DFT results

r2SCAN predicts that Pd2Ag3 (P4/mmm) has a real part of the dielectric constant at a wavelength of 633 nm of -8.5 and an imaginary dielectric function ε2(633 nm) of 16.

r2SCAN gives Ti3Ta4Nb4 (C2/m) a real part of the dielectric constant at a wavelength of 633 nm of -5.3 and an imaginary dielectric function ε2(633 nm) of 12.

r2SCAN gives UNiGa5 (P4/mmm) a real part of the dielectric constant at a wavelength of 633 nm of 0.50 and an imaginary dielectric function ε2(633 nm) of 31.

r2SCAN gives Sc12Pd6Bi (Im-3) a real part of the dielectric constant at a wavelength of 633 nm of 0.42 and an imaginary dielectric function ε2(633 nm) of 18.

r2SCAN gives SrAu4Al (Cmcm) a real part of the dielectric constant at a wavelength of 633 nm of -18 and an imaginary dielectric function ε2(633 nm) of 15.

r2SCAN gives Sr2Cu4BiAs3 (P-4m2) a real part of the dielectric constant at a wavelength of 633 nm of 7.1 and an imaginary dielectric function ε2(633 nm) of 4.5.

r2SCAN predicts that ZrRuC (P-62m) has a real part of the dielectric constant at a wavelength of 633 nm of 19 and an imaginary dielectric function ε2(633 nm) of 19.

r2SCAN gives Sr3Pd4Si4 (Immm) a real part of the dielectric constant at a wavelength of 633 nm of -7.0 and an imaginary dielectric function ε2(633 nm) of 9.3.

r2SCAN predicts that Ni2GaAl (Fm-3m) has a real part of the dielectric constant at a wavelength of 633 nm of 0.33 and an imaginary dielectric function ε2(633 nm) of 6.8.

r2SCAN gives YIrAl5 (P4/mmm) a real part of the dielectric constant at a wavelength of 633 nm of 1.3 and an imaginary dielectric function ε2(633 nm) of 19.

r2SCAN predicts that Pt3AuSn6 (R-3m) has a real part of the dielectric constant at a wavelength of 633 nm of -1.8 and an imaginary dielectric function ε2(633 nm) of 23.

r2SCAN gives Ca3Ga2Ge2 (Immm) a real part of the dielectric constant at a wavelength of 633 nm of 13 and an imaginary dielectric function ε2(633 nm) of 12.

r2SCAN gives Sr3In4Pb (Cmcm) a real part of the dielectric constant at a wavelength of 633 nm of 3.8 and an imaginary dielectric function ε2(633 nm) of 29.

r2SCAN gives RhIrZn2 (Fm-3m) a real part of the dielectric constant at a wavelength of 633 nm of -1.7 and an imaginary dielectric function ε2(633 nm) of 9.1.

r2SCAN predicts that TaNi2B2 (I4/mmm) has a real part of the dielectric constant at a wavelength of 633 nm of -1.1 and an imaginary dielectric function ε2(633 nm) of 19.

r2SCAN+rVV10 gives Cs3Au2I7 (I4/mmm) a real part of the dielectric constant at a wavelength of 633 nm of 0.65 and an imaginary dielectric function ε2(633 nm) of 3.6.